{"formula": "Ge4SSe3", "sg": "P-1, triclinic", "case": "C-on-S substitution, ordered alloy", "xc": "HSE06", "minimum C–Ge interatomic distance in charge state 0 [angstrom]": 1.81, "displacement of C from the lattice site in charge state 0 [angstrom]": 0.43, "minimum C–Ge interatomic distance in charge state -1 [angstrom]": 2.03, "displacement of C from the lattice site in charge state -1 [angstrom]": 0.31, "minimum C–Ge interatomic distance in charge state -2 [angstrom]": 2.02, "displacement of C from the lattice site in charge state -2 [angstrom]": 0.31}